First-principles data

When MoMn3S4 (P-43m) is calculated with PBEsol (remark: doubtful), the net magnetic moment is 1.1 μB per atom. When Co4AgIr (P4/mmm) is calculated with LDA, the net magnetic moment is 1.0 μB per atom.